Calculated properties

formula & space group & case & functional & remark & result \\
\hline
Zr2RuOsFe2Sn2 & P-42m & - & HSE06 hybrid DFT & - & energy of mixing from ZrRuFeSn and ZrOsFeSn in the P-43m structure -3.328 meV/atom \\
Ru3GaAl2 & Cmmm & (010) surface, 6.3 Å film & HSE06 hybrid DFT & - & work function 4.93 eV \\
Y$_{2}$Se$_{2}$Te & Immm, orthorhombic & (010) slab, 8.4 Å thick & HSE12 & - & electron affinity 3.29 eV \\
Ti2NbRu3 & - & (110) film, about 9 Å thick ({110} on the underlying cubic axes), with Co for the outermost Ru & HSE06 hybrid DFT & - & theoretical band gap 0.00 eV \\
Ti$_{2}$In$_{2}$N (titanium indium nitride) & R$\bar{3}$m, rhombohedral & (11$\bar{2}$0) slab, 6.2 Å thick & HSE06 hybrid DFT & - & theoretical band gap 0.00 eV \\
NbRh intermetallic & P4/mmm, tetragonal & (101) slab, 6.8 Å thick & GGA-PBEsol & - & surface energy 2.55 J/m² \\
Co3B2O6 & Pnnm & Cu substituting for Co (site 1 of 2), 1 in 12 & r2SCAN meta-GGA & not the ground state & theoretical gap between filled and empty levels 0.572 eV \\
ordered Sn$_{0.25}$Ge$_{0.75}$ & C2, monoclinic & neutral Sn-site vacancy (site 1 of 2), simulation box of 36 atoms & r2SCAN meta-GGA & - & density of states within about 0.4 eV of the Fermi level 0.218 states/eV per atom \\